| formula | symmetry | functional | result |
|---|---|---|---|
| AcCuMgSe3 | P2_1/m, #11 | r2SCAN | Cu 3d electron count per atom (filled states) 9.8; occupied Cu 3d band center relative to the valence band maximum -2.06 eV; Ac 6d electron count per atom (filled states) 1.9; Ac 5f electron count per atom (filled states) 0.4; occupied Ac 5f band center relative to the valence band maximum -2.52 eV; Se 4p electron count per atom (filled states) 4.9 |
| K2CoCr4O14·2H2O | P-1, #2 | r2SCAN+U shifted to the HSE06 gap | RI (long-wavelength limit) 2.00; electronic contribution to the dielectric constant 3.99; 589 nm refractive index 2.11; optical birefringence (λ → ∞) 0.131; birefringence Δn at 589 nm 0.169; Abbe no. 10 |
| BaFePuO6 | P-31c, #163 | r2SCAN+U | Fe-site μ_spin magnitude (incl. SOC) 3.96 μ_B; Pu-site μ_spin magnitude (incl. SOC) 1.17 μ_B; net spin moment with SOC 5.96 μB per formula unit |
| Rh3PdGa2 | Pmc2_1, #26 | r2SCAN | volume per atom 13.9 Å^3/atom |